{"formula": "MnPb₂CsCl₈", "sg": "P-1", "xc": "HSE", "sizes of the largest moments within atomic spheres (Mn) [μB]": 3.73}
{"formula": "Cu₃LaBa₂O₇", "sg": "P4mm", "xc": "HSE", "sizes of the largest moments within atomic spheres (Cu) [μB]": 0.81, "sizes of the largest moments within atomic spheres (O) [μB]": 0.38}